Simulation summary

Within HSE06 hybrid DFT, hcp hafnium [No. 194] (+1% (10-10) biaxial strain, out-of-plane dimension fixed) is found to have a DOS within ~0.2 eV of EF of 0.500 states/eV per atom, a ⟨vF⟩ of 5.461 10⁵ m/s, a strain-induced change in total energy of 3.574 meV atom⁻¹ and a ⟨σ∥⟩ (tension positive) of 2.592 GPa.
Within HSE06 hybrid DFT, cubic TiNbVW [No. 216] (P = 3 GPa) is found to have a DOS within ~0.2 eV of EF of 1.271 states/eV per atom and a ⟨vF⟩ of 4.697 10⁵ m/s.
tetragonal MgMoRh2 [No. 123] was studied in HSE06 hybrid DFT, where its DOS within ~0.2 eV of EF equals 0.538 states/eV per atom.
Within rSCAN, HfRuRhIn [F-43m] is found to have a DOS within ~0.2 eV of EF of 0.118 states/eV per atom.
Within PBEsol+SOC, trigonal HfTiVN3 [No. 156] is found to have a DOS within ~0.2 eV of EF of 0.505 states/eV per atom.
Within r²SCAN+rVV10, TaTiW3 [I4mm] is found to have a DOS within ~0.2 eV of EF of 0.866 states/eV per atom.
Zn3Al [Imm2] was studied in DFT (PBEsol), where its DOS within ~0.2 eV of EF equals 0.335 states/eV per atom and its ⟨vF⟩ equals 10.95 10⁵ m/s.
WTaNbRu3 [P4mm] was studied in HSE06 hybrid DFT, where its DOS within ~0.2 eV of EF equals 0.557 states/eV per atom.
BaRuP [P4/nmm] was studied in r²SCAN+D3(BJ), where its DOS within ~0.2 eV of EF equals 0.581 states/eV per atom.
trigonal CoPdNi4 [No. 156] ([11-20] axis strained uniaxially by +2.4%) was studied in HISS (remark: doubtful: the cell isn't fully relaxed), where its DOS within ~0.2 eV of EF equals 0.267 states/eV per atom, its spin polarization near EF equals -11.78 %, its highest spin moment of any atom equals 2.422 Bohr magnetons, its strain-induced change in total energy equals -53.67 meV atom⁻¹ and its uniaxial stress σ (positive in tension) equals 0.864 GPa.
Within HSE06 hybrid DFT, CuSiP2 [I-42d] (on the lattice of CuGeP2) is found to have a DOS within ~0.2 eV of EF of 0.486 states/eV per atom.
hexagonal LaPtAs [No. 187] was studied in WC, where its DOS within ~0.2 eV of EF equals 0.400 states/eV per atom and its ⟨vF⟩ equals 3.385 10⁵ m/s.
orthorhombic Nb2Ti2CN2 [No. 44] was studied in HSE03, where its DOS within ~0.2 eV of EF equals 0.381 states/eV per atom.
monoclinic Au2Br3Cl [No. 6] (P = 4 GPa) was studied in r²SCAN+D3(BJ) (remark: doubtful), where its DOS within ~0.2 eV of EF equals 0.539 states/eV per atom.
tetragonal LaPdGe [No. 109] was studied in r²SCAN+rVV10, where its DOS within ~0.2 eV of EF equals 0.547 states/eV per atom.
Ag2LaSi2 [P4/mmm] was studied in WC, where its DOS within ~0.2 eV of EF equals 0.404 states/eV per atom.
SrNiZnGe2 [I4mm] was studied in BLYP, where its DOS within ~0.2 eV of EF equals 0.467 states/eV per atom.
EuGe2-type barium disilicide (+2.4% strain along the [0001] axis, no transverse cell relaxation) was studied in HSE06 hybrid DFT, where its DOS within ~0.2 eV of EF equals 0.182 states/eV per atom, its ⟨vF⟩ equals 6.046 10⁵ m/s and its uniaxial stress σ (positive in tension) equals 2.015 GPa.
Within HSEsol, monoclinic TiV2CN2 [No. 8] is found to have a DOS within ~0.2 eV of EF of 0.244 states/eV per atom.
tetragonal CaLa2SnN [No. 123] was studied in LDA+SOC, where its DOS within ~0.2 eV of EF equals 0.492 states/eV per atom.
Sr2Mn2OSe2F2 [I4/mmm] (at 12 GPa) was studied in PBEsol+SOC (remark: doubtful), where its DOS within ~0.2 eV of EF equals 0.455 states/eV per atom.
Within MS0, hexagonal Mg3Sc3Zn2Al [No. 189] (fixed Mg3Y3Zn2Al cell) is found to have a DOS within ~0.2 eV of EF of 0.586 states/eV per atom.
orthorhombic La2AuAg3 [No. 25] was studied in BLYP, where its DOS within ~0.2 eV of EF equals 0.882 states/eV per atom.
tetragonal TaRu5Si4 [No. 123] (P = 8 GPa) was studied in WC, where its DOS within ~0.2 eV of EF equals 0.354 states/eV per atom.